DFT (PBEsol) gives the (010) surface of Sc3InAlN5 in Cm (8.9 Å film) an average nearest-neighbor distance of 2.127 angstrom, a slab thickness between the outermost nuclei of 6.769 angstrom and a smallest interatomic separation of 2.054 angstrom.

DFT (PBE) gives the (110) surface of KRbAu2 in Fm-3m (14.5 Å film) a calculated energy gap of 0.5 eV.

DFT (PBE) predicts that the (111) surface of bcc Fe in Im-3m (6.6 Å film) has a magnetic moment per atom of 2.5 Bohr magnetons per atom.

HSE06@PBE predicts that SnGeSe2 in R3m (remark: doubtful: the step to a band edge, which was taken from another method's bands, may not hold here) has a calculated energy gap of 0.3 eV.